Calculated properties

An In atom (neighbours O at 2.12, 2.12, 2.13, 2.14 and 2.22 Å; nearest metal Zn at 3.12 Å; 5.06 Å from the defect) at an O vacancy holding one H (charge 0; as H on metal; the missing O was bonded to 2 In, 1 Ga and 1 Zn; nearest metals In at 1.9 Å, In at 2.1 Å, Zn at 2.2 Å, Ga at 3.3 Å and Ga at 3.4 Å) in amorphous InGaZnO4 was studied in LAK on r2SCAN geometries (remark: not checked against measurements; a learned potential made the glass; it may ionize in a larger cell; the isotropic part lacks core polarization; this form is never the stable one in HSE06), where its isotropic hyperfine constant A_iso of ¹¹⁵In equals 93.0 MHz, its ¹¹⁵In hyperfine coupling tensor principal component (smallest in magnitude) equals 92.0 MHz, its middle eigenvalue of the In-115 hyperfine matrix (ordered by magnitude) equals 92.0 MHz and its ¹¹⁵In hyperfine interaction along the principal axis of strongest coupling equals 94.0 MHz.